First-principles data

Calculations on Nb12VSn3 [Pmmm] with r²SCAN yield a minimum Nb–Nb interatomic distance of 2.48 Å, a minimum Nb–V interatomic distance of 2.85 Å and a minimum Nb–Sn interatomic distance of 2.94 Å.
With r²SCAN+U+rVV10, we obtain for Rb3Mn2GeCl9 [P-3m1] a minimum Mn–Cl interatomic distance of 2.51 Å, a minimum Ge–Cl interatomic distance of 2.61 Å and a minimum Rb–Cl interatomic distance of 3.59 Å.
With r²SCAN, we obtain for Sc8P3NS3 [R-3m] a minimum Sc–N interatomic distance of 2.32 Å, a minimum Sc–P interatomic distance of 2.55 Å and a minimum Sc–S interatomic distance of 2.62 Å.
With r²SCAN, we obtain for BaPd4Ag2 [I4/mmm] a minimum Ag–Ag interatomic distance of 2.72 Å, a minimum Pd–Pd interatomic distance of 2.75 Å and a minimum Ba–Pd interatomic distance of 2.99 Å.
With r²SCAN+U, we obtain for CrTi(PO4)3 [P1] a minimum P–O interatomic distance of 1.51 Å, a minimum Cr–O interatomic distance of 1.78 Å and a minimum Ti–O interatomic distance of 1.90 Å.
With r²SCAN, we obtain for MgAg6Ga4 [P-6m2] a minimum Ag–Ga interatomic distance of 2.68 Å and a minimum Mg–Mg interatomic distance of 2.92 Å.
Calculations on phosphorus oxynitride (PON) [P32] with r²SCAN yield a minimum P–N interatomic distance of 1.56 Å and a minimum P–O interatomic distance of 1.58 Å.
With r²SCAN+rVV10, we obtain for Ba2AlSnTe5 [Cmc21] a minimum Al–Te interatomic distance of 2.58 Å, a minimum Sn–Te interatomic distance of 2.87 Å and a minimum Ba–Te interatomic distance of 3.45 Å.
With r²SCAN, we obtain for Li3Sc3RhO8 [R-3m] a minimum Rh–O interatomic distance of 2.02 Å, a minimum Sc–O interatomic distance of 2.09 Å and a minimum Li–O interatomic distance of 2.18 Å.
Calculations on Mg2Ni [I4/mcm] with r²SCAN yield a minimum Mg–Ni interatomic distance of 2.63 Å.
With r²SCAN, we obtain for Li2Mg3F8 [Cmce] a minimum Li–F interatomic distance of 1.85 Å and a minimum Mg–F interatomic distance of 1.94 Å.
With r²SCAN, we obtain for Ti6Sn2O [P-3m1] a minimum Ti–O interatomic distance of 2.10 Å and a minimum Ti–Sn interatomic distance of 2.93 Å.
Calculations on Sr2MnNbO6 [I4/mmm] with r²SCAN+U yield a minimum Mn–O interatomic distance of 1.91 Å, a minimum Nb–O interatomic distance of 1.96 Å and a minimum Sr–O interatomic distance of 2.76 Å.
Calculations on Y5In2Ge2 [Cmce] with r²SCAN yield a minimum Y–Ge interatomic distance of 2.90 Å and a minimum Y–In interatomic distance of 3.13 Å.
Calculations on Ni6Cu5Si [Cmmm] with r²SCAN yield a minimum Ni–Si interatomic distance of 2.33 Å and a minimum Ni–Cu interatomic distance of 2.37 Å.
With r²SCAN+rVV10, we obtain for Tl3CeBi2Se6 [C2/m] a minimum Bi–Se interatomic distance of 2.94 Å, a minimum Ce–Se interatomic distance of 2.98 Å and a minimum Tl–Se interatomic distance of 3.26 Å.